Calculated properties

Crystal  Case  Theory  Remark  Distance of the gallium atom from its nominal lattice position [Å]
4H-silicon carbide  C-site Ga, 4H polytype, C(h) site, neutral charge state, 1 unpaired electron  r2SCAN  rough, as its electronic state depends on the k-points  0.05